Calculated properties

| formula | symmetry | case | functional | remark | principal ¹³⁹La hyperfine value (smallest in size) [MHz] | principal ¹³⁹La hyperfine value (middle in size) [MHz] | principal ¹³⁹La hyperfine value (largest in size) [MHz] |
|---|---|---|---|---|---|---|---|
| hexagonal La$_2$O$_3$ | No. 164 | yttrium–strontium defect pair (Y$_{La}$–Sr$_{La}$), charge 0, spin 1/2, about C1 symmetry, nucleus: La with 7 O at 2.36 to 2.73 Å, 2.66 Å from the atom with the most spin | HSE06 hybrid DFT | a lower, rearranged state exists; the isotropic part lacks core polarization | -13.5 | -14.8 | -17.3 |